{"formula": "Ba₆Se₄S", "sg": "C2/m", "xc": "PET-OMAD-S (machine-learned potential)", "volume [Å³/atom]": 37}
{"formula": "CoTeBr", "sg": "Pmmn", "xc": "DFT (LDA)", "net magnetic moment [μB/atom]": 0.0}